Formula; System; Method; Root-mean-square radius of the orbital occupied by the excess electron in the rearranged anion [Å]
gaseous CoH(CO)4; name: tetracarbonylhydridocobalt; ωB97M-V//ωB97X-D3(BJ); 2.1